First-principles data

With HSE06-D3(BJ)//r2SCAN+rVV10, we obtain for the etch step (*O)Si(OH)3 + HF(g) → *OH + SiF(OH)3(g) (HF breaking the last Si-O back bond; once the site has reacted with 2 H2O) on α-cristobalite SiO2(101) slab terminated by 4.9 single Si–OH groups per nm² of surface (in-plane cell area of 1.63 nm²) (remark: r2SCAN+rVV10 missed its lab check on barriers) an energy barrier from the adsorbed reactants to the transition state of 1.61 eV, a saddle-point energy relative to the separated-reactant asymptote of 0.90 eV and a backward activation energy E_a,b (adsorbed products as reference) of 1.70 eV. With LAK on r2SCAN geometries, we obtain for an O atom (neighbours Zn at 1.94 Å (which has 5 O), Zn at 1.97 Å (4 O), Zn at 2.12 Å (4 O), In at 2.14 Å (4 O); 3.42 Å from the defect) at an O vacancy holding two H (charge +1; as H2; the missing O was bonded to 2 In and 2 Zn; nearest metals In at 2.1 Å, Zn at 2.3 Å, In at 2.6 Å, Zn at 3.0 Å and Ga at 3.4 Å) in amorphous indium gallium zinc oxide with an atomic ratio of In:Ga:Zn = 1:1:2 (remark: a learned potential made the glass; it may ionize in a larger cell; this form is never the stable one in HSE06) a s-like net spin within the atom's PAW radius of 0.009 electrons and an atomic p spin population (PAW sphere) of 0.075 electrons. Calculations on MoCl5 adsorbed on a full inhibitor layer of ethanol (bound by EtOH + OH* → C2H5O* + H2O; 5.9 per nm²), less one molecule per cell, on non-crystalline HfO2 with 6.7 surface OH groups per square nanometer (supercell area of 1.19 nm²) with HSE06-D3(BJ)//r2SCAN+rVV10 (remark: not checked against measurements; its electronic state is in doubt; one patch of a glass that a learned potential made; the adsorbed precursor has a lower state, perhaps behind a barrier) yield a molecular ΔE_ads (negative for binding) of -0.77 eV. Calculations on a Ga atom (neighbours O at 1.81, 1.82 and 1.84 Å; nearest metal Ga at 2.75 Å; 2.63 Å from the defect) at an O vacancy (charge +1; the missing O was bonded to 3 Ga; nearest metals Ga at 1.5 Å, Ga at 2.2 Å, Ga at 2.6 Å, Zn at 3.3 Å and Ga at 3.3 Å) in a-GaZnO (Ga:Zn = 2:1) with r2SCAN (remark: a learned potential made the glass; this form is never the stable one in HSE06) yield a s-like net spin within the atom's PAW radius of 0.044 electrons, an atomic p spin population (PAW sphere) of 0.081 electrons and a d spin density integrated over the atom's PAW sphere of 0.017 electrons. With CCSD(T)//ωB97X-D3(BJ), we obtain for the gas-phase dissociative ionization e⁻ + PCl2(OiPr) → PCl(OiPr) + Cl⁺ + 2 e⁻ (remark: not checked against measurements) a thermochemical threshold at 0 K of 16.45 eV. With r2SCAN, we obtain for a Zn atom (bonded to 4 O; 3.91 Å from the defect) at interstitial H (charge -1; as H on metal; nearest metals In at 1.8 Å, Ga at 2.7 Å, Zn at 2.8 Å, Ga at 3.1 Å and In at 3.3 Å) in low-density a-InGaZnO4 model with ρ = 4.75 g·cm⁻³ (remark: not checked against measurements; a learned potential made the glass; usually not the lowest form at this charge; without the cell's charged background, about 0.2 eV higher per unit of positive charge; with the core hole its sign may differ) an initial-state contribution to the Zn 1s binding energy shift from the average over Zn atoms in the defect-free film of 0.29 eV and a Zn 1s BE shift (initial state only, same atom, defective minus pristine) of -0.13 eV. With PBEsol, we obtain for the band of the rock of NH2 bonded to Ga (mixed with the wag of NH2 bonded to Ga; 6 modes per cell) on GaN(10-10), with one NH2 on each top Ga and one H on each top N (1.0 nm² cell) an intensity-weighted band centre (harmonic) of 838 1/cm. With HSE06 on r2SCAN geometries, we obtain for an O atom (neighbours Ga at 1.87 Å (which has 4 O), Ga at 1.91 Å (5 O), Ga at 1.92 Å (5 O); 2.34 Å from the defect) at interstitial H (charge 0; as H on metal; nearest metals Zn at 1.7 Å, Zn at 2.6 Å, Ga at 2.9 Å, Ga at 3.2 Å and Zn at 3.3 Å) in amorphous indium gallium zinc oxide with an atomic ratio of In:Ga:Zn = 1:2:1 (remark: a learned potential made the glass; the structure isn't a minimum in HSE06; this form is never the stable one in HSE06) a s-like net spin within the atom's PAW radius of 0.003 electrons and an atomic p spin population (PAW sphere) of 0.040 electrons. With B2GP-PLYP-D3(BJ)//ωB97X-D3(BJ), we obtain for the gas-phase dissociative electron attachment e⁻ + ZnHMe → ZnH + CH3⁻ (remark: not checked against measurements) a thermochemical threshold at 0 K of 3.12 eV. With transition-state theory on r2SCAN+rVV10 with PBEsol's prefactor, we obtain for a Co adatom on Mo(100) (remark: this method missed its lab check on barriers; functionals disagree on its spin; the slab's magnetism may be an artefact) a hopping rate per path in the easiest direction at 25 °C of 0.00049 s⁻¹, a hopping rate per path in the easiest direction at 100 °C of 0.75 s⁻¹, a hopping rate per path in the easiest direction at 250 °C of 3200 s⁻¹ and a hopping rate per path in the easiest direction at 400 °C of 330000 s⁻¹. With PBEsol, we obtain for ZrO2 (polar orthorhombic, No. 29) doped with Sr and Mo on 6.25% and 6.25% of the cation sites respectively (zero external stress, one Zr28Sr2Mo2O64 SQS supercell, one domain, index 1 for the long axis and 3 for the polar axis, pointing along P relative to fluorite) (remark: not checked against measurements; functionals disagree widely) a d33,f of a substrate-clamped film along the c axis of -7.27 pm/V. With PBEsol, we obtain for scandium-doped bulk GaN in the graphite-like hexagonal phase (sheets held planar, 16.7% doping on a cation basis, dopants filling neighboring sheets one by one) (supercell of Ga40Sc8N48, σ_ij = 0 for all components) an a-axis length of 3.396 angstrom and a unit-cell edge c of 4.562 angstrom. With r2SCAN, we obtain for the aluminum vacancy (V_Al) in Al3Ti (titanium trialuminide) (space group #139) (tetragonal D0_22-ordered, space group I4/mmm (No. 139)) (remark: this method missed its lab check on diffusion in compounds) an activation energy for migration within the ab plane of 0.93 eV, an activation energy for diffusion in the basal plane (formation + migration), stoichiometric crystal at 300 °C of 3.31 eV, an in-plane (basal) migration barrier E_m (reference: lowest metastable intermediate on the path) of 0.66 eV, an activation energy for migration along [001] of 1.34 eV and a Q∥c (formation plus migration), stoichiometric crystal at 300 °C of 3.71 eV. Calculations on the InH⁻ + I dissociation channel of electron attachment to an isolated InHI molecule with PBE0-D3(BJ)//ωB97X-D3(BJ) (remark: not checked against measurements) yield a thermochemical threshold at 0 K of 1.37 eV. With r2SCAN+rVV10, we obtain for the added Ru atom (originally bonded to 3 Ru) carrying 1 HCOO on Ru(0001) with an adatom (cell area 1.57 nm²) (remark: its electronic state is in doubt) a Bader charge on Ru of 0.25 e, a total Bader charge of the ligands of -0.64 e, a displacement of the Ru atom away from the surface of -0.09 angstrom, a minimum Ru-surface bond length of 2.33 angstrom and a N_b(Ru–surface), remaining of 3. Calculations on single Au atom on free-standing monolayer 1H-WSe2 with a V_WSe3 vacancy complex (one W and three neighbouring Se, cut from the upper face) (adsorption site on approach from below) with r2SCAN+rVV10 yield a q_Bader(Au) of -0.25 e, a Hirshfeld spin moment of Au of 0.01 μ_B, a spin moment of the whole cell (N↑ − N↓) of 1 μ_B and a minimum Au–W separation of 2.68 angstrom.